Simulation summary

Q: What does r2SCAN+rVV10 give for C12H10N4O2 [C2/c, No. 15]?
A: The energy above hull is 240 meV/atom, the cohesive energy is 5.15 eV/atom and the density is 1.56 g/cm³.